Computed values

Calculations on electrons in CuInTeS [Cc] with r²SCAN with spin–orbit coupling (remark: The undoped crystal's own electrons and holes change the coefficient by 10 μV/K or more up to 10¹⁸ per cm³ at 600 K and up to 10¹⁸ at 900 K, and the second set's often at heavier doping and lower temperature too. Those values hang on the gap, and on giving electrons and holes the same relaxation time. r2SCAN usually makes a gap too narrow. HSE06 gives these bands a gap of 1.00 eV) yield a Seebeck coefficient α for a doping density of 1e+18/cm³ at 600 K of -277 μV K⁻¹, a Seebeck coefficient α for a doping density of 1e+19/cm³ at 600 K of -126 μV K⁻¹ and a Seebeck coefficient α for a doping density of 1e+20/cm³ at 600 K of -68 μV K⁻¹.
With HSE06, we obtain for free holes in TbIrSi$_3$ [I4mm, tetragonal] a Seebeck coefficient α for a doping density of 1e+18/cm³ at 600 K of 5 μV K⁻¹, a Seebeck coefficient α for a doping density of 1e+19/cm³ at 600 K of 5 μV K⁻¹, a Seebeck coefficient α for a doping density of 1e+20/cm³ at 600 K of 5 μV K⁻¹ and a Seebeck coefficient α for a doping density of 1e+21/cm³ at 600 K of 4 μV K⁻¹.